Simulation summary

Compound & Symmetry & System & Method & Remark & Result \\
\hline
cubic diamond (C) & - & substitutional nickel ($\mathrm{Ni_{C}}$), charge -1, 3 unpaired electrons, no free-carrier scattering, 1e20 defects/cm³ & PBEsol (partly with r2SCAN force constants) + T-matrix and Boltzmann transport & the same calculation in r2SCAN missed its lab check on dopants that give free carriers; leaves out scattering by the defect's spin or reorientation; from a small supercell, whose images affect the defect strongly & average defect scattering rate of 4 THz phonons from the force-constant difference alone 0.16 ns⁻¹; average defect scattering rate of 6 THz phonons from the force-constant difference alone 0.87 ns⁻¹; average defect scattering rate of 8 THz phonons from the force-constant difference alone 3.2 ns⁻¹; average defect scattering rate of 12 THz phonons from the force-constant difference alone 47 ns⁻¹; average defect scattering rate of 16 THz phonons from the force-constant difference alone 160 ns⁻¹; average defect scattering rate of 24 THz phonons from the force-constant difference alone 84 ns⁻¹ \\
4H-SiC & P6$_{3}$mc & copper at the silicon position ($\mathrm{Cu_{Si}}$), 4H polytype, hexagonal (h) Si site, neutral, 3 unpaired electrons, 1e20 defects/cm³ & r2SCAN + T-matrix and Boltzmann transport & this method missed its lab check; leaves out scattering by the defect's spin or reorientation & average defect scattering rate of 2 THz phonons from the force-constant difference alone 0.12 ns⁻¹; average defect scattering rate of 3 THz phonons from the force-constant difference alone 0.60 ns⁻¹; average defect scattering rate of 4 THz phonons from the force-constant difference alone 2.0 ns⁻¹; average defect scattering rate of 6 THz phonons from the force-constant difference alone 19 ns⁻¹; average defect scattering rate of 8 THz phonons from the force-constant difference alone 140 ns⁻¹; average defect scattering rate of 12 THz phonons from the force-constant difference alone 90 ns⁻¹ \\